compound	space group	case	functional	result
IrMnTiGe	No. 216	(110) surface, thickness t = 10.5 Å	GGA-PBEsol	work function φ 4.49 eV
AuIrSr2C	No. 123	C-site B, site fraction 1/6	SevenNet-0 (machine-learned potential)	substitution energy E_sub 0.30 eV
SrNiGa3	I4mm	(100) surface, 6.4 Å film	r²SCAN	mean nearest-neighbor separation 2.564 Å; film thickness measured between the outermost atomic centers 4.505 Å; smallest interatomic separation 2.346 Å
Ge2Sb4STe7	No. 8	neutral missing Sb atom (site 2 of 4), supercell of 42 atoms	HSE	calculated ε(lowest unoccupied) − ε(highest occupied) 0.000 eV